Calculated properties

Task: estimate the DFT-PBEsol result for a (10-10) slab of Cs2ClBr [R-3m] (4.4 Å thick film) (remark: doubtful: it includes the strain energy of another functional's geometry).
Answer: surface energy σ 0.2 J m-2

Task: estimate the DFT-PBE result for a (100) slab of AlKF4 [I-4m2] (14.6 Å thick film).
Answer: surface energy σ 0.2 J m-2

Task: estimate the PW91 result for the (11-20) surface of MgZnTe2 [R3m] (8.8 Å film) (remark: doubtful: it includes the strain energy of another functional's geometry).
Answer: surface energy σ 0.3 J m-2

Task: estimate the WC result for a (001) slab of Cr2NiTe4 [C2/m] (11.9 Å thick film) (remark: doubtful: it includes the strain energy of another functional's geometry).
Answer: surface energy σ 1.0 J m-2

Q: What does CHGNet 0.3.0 (machine-learned potential) give for a (010) slab of CuLi2O2 [Immm] (3.6 Å thick film)?
A: The surface energy σ is 0.5 J m-2.

Task: estimate the LAK result for the (11-20) surface of HgZnSeTe [P3m1] (6.5 Å film) (remark: doubtful: it includes the strain energy of another functional's geometry).
Answer: surface energy σ 0.2 J m-2

Task: estimate the Vashishta (force field) result for a (110) slab of InP (22.9 Å thick film).
Answer: surface energy σ 0.6 J m-2
In the lab, it shows a surface energy of 0.86 J/m² ((110) face, fracture surface energy).

Task: estimate the PET-OMat-S (machine-learned potential) result for a (010) slab of Sn2Ge2SeTe3 [Cm] (8.6 Å thick film).
Answer: surface energy σ 0.2 J m-2

Task: estimate the DFT-PBE result for a (010) slab of MoZrHf2C4 [C2/m] (4.9 Å thick film).
Answer: surface energy σ 3.1 J m-2

Q: What does DFT (LDA) give for the (010) surface of TiMoSi2 [P-6m2] (4.4 Å film) (remark: doubtful: it includes the strain energy of another functional's geometry)?
A: The surface energy σ is 2.3 J m-2.

Task: estimate the r2SCAN+SOC result for a (100) slab of InScY2N4 [I4/mmm] (11.9 Å thick film) (remark: doubtful: it includes the strain energy of another functional's geometry).
Answer: surface energy σ 1.0 J m-2

Task: estimate the DFT (LDA) result for a (100) slab of antiferrodistortive TiSrO3 (8.2 Å thick film).
Answer: surface energy σ 1.4 J m-2

Task: estimate the MACE-MPA-0 (machine-learned potential) result for the (11-20) surface of Na2TaNbO6 [R-3] (5.5 Å film).
Answer: surface energy σ 0.7 J m-2

Task: estimate the DFT-PBE result for a (11-20) slab of Pb2SSe [R-3m] (8.5 Å thick film) (remark: doubtful: it includes the strain energy of another functional's geometry).
Answer: surface energy σ 0.2 J m-2

Q: What does r2SCAN+rVV10 give for a (100) slab of RhLaGe3 [I4mm] (4.4 Å thick film) (remark: doubtful: it includes the strain energy of another functional's geometry)?
A: The surface energy σ is 1.2 J m-2.

Task: estimate the MACE-MPA-0 (machine-learned potential) result for the (001) surface of rock-salt AgCl [Fm-3m] (11.2 Å film).
Answer: surface energy σ 0.1 J m-2

Task: estimate the DFT-PBEsol result for a (0001) slab of trigonal Te [P3121] (4.0 Å thick film).
Answer: surface energy σ 0.6 J m-2

Task: estimate the rigid-ion Morse (force field) result for a (110) slab of MgO (16.4 Å thick film).
Answer: surface energy σ 2.0 J m-2
In the lab, MgO (Fm-3m) shows a surface energy of 1.2 J/m² (experimental).

Q: What does DFT (LDA) give for a (110) slab of NaKH2 [P4/mmm] (10.3 Å thick film)?
A: The surface energy σ is 0.2 J m-2.

Task: estimate the DFT-PBE result for a (110) slab of CuIrBeLi [F-43m] (5.9 Å thick film) (remark: doubtful: it includes the strain energy of another functional's geometry).
Answer: surface energy σ 1.5 J m-2

Q: What does DFT (r2SCAN) give for the (110) surface of YAuPb [F-43m] (7.1 Å film) (remark: doubtful: it includes the strain energy of another functional's geometry)?
A: The surface energy σ is 1.2 J m-2.

Task: estimate the PET-MAD-S 1.6 (machine-learned potential) result for the (100) surface of Ti2CN [Pmmn] (7.5 Å film).
Answer: surface energy σ 3.6 J m-2

Q: What does DFT-PBEsol give for the (100) surface of orthorhombic ZnSiN2 [Pna21] (7.9 Å film)?
A: The surface energy σ is 2.0 J m-2.

Q: What does DFT-PBEsol give for a (101) slab of theta-CuAl2 [I4/mcm] (5.6 Å thick film)?
A: The surface energy σ is 1.3 J m-2.

Q: What does SevenNet-l3i5 (machine-learned potential) give for a (101) slab of Bi2O2Te [I4/mmm] (3.8 Å thick film)?
A: The surface energy σ is 0.3 J m-2.

Task: estimate the SevenNet-0 (machine-learned potential) result for a (010) slab of NbTa [Cmmm] (9.3 Å thick film).
Answer: surface energy σ 2.4 J m-2

Task: estimate the DFT (LDA) result for a (110) slab of Al3PN2 [Cmc21] (10.1 Å thick film) (remark: doubtful: it includes the strain energy of another functional's geometry).
Answer: surface energy σ 1.5 J m-2

Task: estimate the DFT-PBEsol result for a (010) slab of AlGa2In2P5 [Imm2] (4.0 Å thick film).
Answer: surface energy σ 0.7 J m-2

Task: estimate the DFT (LDA) result for a (010) slab of AlIn3Pt2 [Cmmm] (6.3 Å thick film) (remark: doubtful: it includes the strain energy of another functional's geometry).
Answer: surface energy σ 1.4 J m-2

Task: estimate the PET-MAD-S 1.6 (machine-learned potential) result for the (010) surface of Ta3NbC4 [C2/m] (7.9 Å film).
Answer: surface energy σ 3.6 J m-2

Task: estimate the CHGNet 0.3.0 (machine-learned potential) result for the (110) surface of FeNiB2 [Amm2] (6.2 Å film).
Answer: surface energy σ 1.1 J m-2

Task: estimate the optB86b-vdW result for a (100) slab of beta-Ga2O3 (11.9 Å thick film) (remark: doubtful: it includes the strain energy of another functional's geometry).
Answer: surface energy σ 0.8 J m-2